First-principles data

| crystal | system | method | result |
|---|---|---|---|
| α-cristobalite SiO2(101) with 4.9 Cl per nm² | etch step (*O)3SiCl + HF(g) + H2O(g) → (*O)3SiF + HCl(g) + H2O(g) (HF replacing Cl, with H2O as the proton's relay), 1.63 nm² cell | r2SCAN+rVV10 | ZPE correction to E_a (adsorbed state → TS) 0.01 eV; vibrational zero-point correction to the saddle-point energy relative to the infinitely separated reactants 0.16 eV; ZPE contribution to E_coads of both molecules before reaction 0.16 eV; ZPE correction to the reaction energy (separated reactants → separated products) -0.03 eV |
| Si(111), with one H on each top Si atom | etch step (*Si)SiHF2 + HCl(g) → *SiH + SiHClF2(g) (HCl breaking the last Si-Si back bond), 1.15 nm² cell | r2SCAN+rVV10 | ZPE correction to E_a (adsorbed state → TS) -0.05 eV; vibrational zero-point correction to the saddle-point energy relative to the infinitely separated reactants -0.01 eV; zero-point energy correction to the adsorption energy prior to reaction 0.03 eV; ZPE correction to the reaction energy (separated reactants → separated products) 0.06 eV |